Computed values

Task: estimate the r²SCAN result for the point defect Vac_O[0] in NaCu₅V₂O₁₂ in Pn3̄, No. 201.
Answer: ΔM_tot per vacancy -2 μB

Task: estimate the PBEsol result for Ti₄N₅ in I4/m, No. 87.
Answer: magnetic moment 0.00 μB/atom